AgLiTa2Te6 [No. 12], neutral missing Te atom (next to 2 Li, 3 Ta and 7 Te), 30-atom cell, from the pure elements by DFT (PBEsol) => defect formation energy 1.86 eV
AuCu, thin film exposing the (110) face, about 10 Å thick, with Ni for the outermost Au by DFT (PBEsol) => calculated Eg 0.00 eV
Al4As3In2P3 [No. 8] by r2SCAN meta-GGA => ΔHf -0.56 eV/atom
CHfN3Zr3 [No. 160], neutral Zr on the Hf site, 32-atom cell by DFT (PBEsol) => density of states N(E) averaged over approximately EF ± 0.4 eV 0.289 states/eV per atom
S6Sn2Zr [No. 12], ultrathin sheet, 2 layers by r²SCAN+D3(BJ) => mean nearest-neighbor separation 2.560 Å, thickness d from the bottommost to the topmost atom 8.903 Å, mean interlayer spacing ⟨d⟩ 5.964 Å
aluminum selenide (Al2Se3) [No. 9], neutral missing Se atom (site 3 of 3), 30-atom cell, Se-rich by DFT-LDA => defect formation energy 2.38 eV
NaO2Sc [No. 141], substitutional Zr impurity at the Sc site, 1 in 8 by B3LYP (remark: doubtful) => total spin magnetic moment of the cell 0.003 Bohr magnetons, largest atomic spin magnetic moment 0.001 Bohr magnetons
CaMnSi [No. 129], (100) surface plane, 9.8 Å film by DFT (PBE) => magnetic moment per atom 0.75 μB/atom